Calculated properties

Crystal	Symmetry	Case	Functional	Ionization potential [eV]
orthorhombic Na2PtSe2(100)	Cmc21	3.7 Å thick	r2SCAN-L	4.1